## Br-substituted H:Si(100)-(2×1) (3.4 Br/nm² replacing H, originally one H per dimer atom), recoil ejection of Br from the surface, momentum imparted along the outward normal to the topmost atom, Br, held to the surface by 1 Br-Si bond, 1.18 nm² surface cell at 0 K
r2SCAN molecular dynamics results
remark: this method missed its lab check on differences between elements' cohesive energies; from the kinematics of one elastic head-on hit from behind, so not a sputtering threshold
kinematic minimum of the He ion energy for producing the threshold recoil: 26.9 eV
kinematic minimum of the Ne ion energy for producing the threshold recoil: 7.60 eV
kinematic minimum of the Ar ion energy for producing the threshold recoil: 5.50 eV
kinematic minimum of the Kr ion energy for producing the threshold recoil: 4.89 eV
kinematic minimum of the Xe ion energy for producing the threshold recoil: 5.20 eV
minimum electron kinetic energy needed to reach the recoil threshold: 155 keV

## HCl-modified H:Si<sub>0.5</sub>Ge<sub>0.5</sub>(100)-(2×1) (4.9 added HCl/nm², originally one H per dimer atom), recoil ejection of Cl from the surface, momentum imparted along the outward normal to the topmost atom, Cl, held to the surface by 1 Cl-Si bond, 1.22 nm² surface cell at 0 K
r2SCAN molecular dynamics results
remark: not checked against measurements; from the kinematics of one elastic head-on hit from behind, so not a sputtering threshold
kinematic minimum of the He ion energy for producing the threshold recoil: 11.3 eV
kinematic minimum of the Ne ion energy for producing the threshold recoil: 4.46 eV
kinematic minimum of the Ar ion energy for producing the threshold recoil: 4.14 eV
kinematic minimum of the Kr ion energy for producing the threshold recoil: 4.93 eV
kinematic minimum of the Xe ion energy for producing the threshold recoil: 6.15 eV
minimum electron kinetic energy needed to reach the recoil threshold: 62.7 keV